Calculations on Mg2Zn2SnPbO8 (space group C2/m, No. 12) with GGA-PBEsol yield a theoretical smallest direct gap of 1.387 eV.